{"formula": "Hg2CdZnS4", "sg": "I-42m", "xc": "r2SCAN, static, by perturbation theory", "largest static nonlinear optical coefficient d for parallel polarisations [pm/V]": 51.01, "static powder d_eff [pm/V]": 37.34}
{"formula": "tetragonal CuAl₃As₂Te₂", "sg": "P4̄m2, no. 115", "xc": "r2SCAN, static, by perturbation theory", "largest static nonlinear optical coefficient d for parallel polarisations [pm/V]": 25.81, "static powder d_eff [pm/V]": 18.89}
{"formula": "Li2GeF6", "sg": "P321", "xc": "r2SCAN, static, by perturbation theory", "largest static nonlinear optical coefficient d for parallel polarisations [pm/V]": 0.01, "static powder d_eff [pm/V]": 0.0077}
{"formula": "rhombohedral RbBaBr₃", "sg": "R3c, no. 161", "xc": "r2SCAN, static, by perturbation theory", "largest static nonlinear optical coefficient d for parallel polarisations [pm/V]": 1.04, "static powder d_eff [pm/V]": 0.58}
{"formula": "monoclinic Na₂(C₃H₆O₄SCl)₂·H₂O", "sg": "C2/c, no. 15", "xc": "the static χ⁽²⁾, static, by perturbation theory", "largest static nonlinear optical coefficient d for parallel polarisations [pm/V]": 0.00, "static powder d_eff [pm/V]": 0.00}
{"formula": "rhombohedral rubidium calcium chloride (RbCaCl₃)", "sg": "R3̄c, no. 167", "xc": "the static χ⁽²⁾, static, by perturbation theory", "largest static nonlinear optical coefficient d for parallel polarisations [pm/V]": 0.00, "static powder d_eff [pm/V]": 0.00}
{"formula": "hexagonal gallium iodate (Ga(IO₃)₃)", "sg": "P6₃, no. 173", "xc": "r2SCAN, static, by perturbation theory", "largest static nonlinear optical coefficient d for parallel polarisations [pm/V]": 12.37, "static powder d_eff [pm/V]": 10.323}
{"formula": "tetragonal ordered Mg₀.₂₅Cd₀.₅Zn₀.₂₅Se", "sg": "I4̄, no. 82", "xc": "r2SCAN, static, by perturbation theory", "largest static nonlinear optical coefficient d for parallel polarisations [pm/V]": 21.01, "static powder d_eff [pm/V]": 15.38}
{"formula": "chalcopyrite AgInS2", "sg": "I-42d", "xc": "r2SCAN, static, by perturbation theory", "largest static nonlinear optical coefficient d for parallel polarisations [pm/V]": 13.66, "static powder d_eff [pm/V]": 10.00}
{"formula": "monoclinic RbNa₂HoBr₆", "sg": "C2, no. 5", "xc": "r2SCAN, static, by perturbation theory", "largest static nonlinear optical coefficient d for parallel polarisations [pm/V]": 0.08, "static powder d_eff [pm/V]": 0.05}
{"formula": "monoclinic RbNa₂YI₆", "sg": "C2, no. 5", "xc": "r2SCAN, static, by perturbation theory", "largest static nonlinear optical coefficient d for parallel polarisations [pm/V]": 1.51, "static powder d_eff [pm/V]": 1.02}
{"formula": "orthorhombic ordered Mg₀.₅Hg₀.₅Se", "sg": "Pmn2₁, no. 31", "xc": "r2SCAN, static, by perturbation theory", "largest static nonlinear optical coefficient d for parallel polarisations [pm/V]": 62.12, "static powder d_eff [pm/V]": 41.02}
{"formula": "chalcopyrite zinc silicon arsenide", "sg": "I4̄2d, no. 122", "xc": "r2SCAN, static, by perturbation theory", "largest static nonlinear optical coefficient d for parallel polarisations [pm/V]": 99.32, "static powder d_eff [pm/V]": 72.70}
{"formula": "LiIO3", "sg": "P63", "xc": "r2SCAN, static, by perturbation theory", "largest static nonlinear optical coefficient d for parallel polarisations [pm/V]": 9.34, "static powder d_eff [pm/V]": 7.771}
{"formula": "RbGa(SeO4)2", "sg": "P321", "xc": "r2SCAN, static, by perturbation theory", "largest static nonlinear optical coefficient d for parallel polarisations [pm/V]": 2.69, "static powder d_eff [pm/V]": 1.86}
{"formula": "cinnabar (HgS)", "sg": "P3221", "xc": "r2SCAN, static, by perturbation theory", "largest static nonlinear optical coefficient d for parallel polarisations [pm/V]": 21.82, "static powder d_eff [pm/V]": 15.06}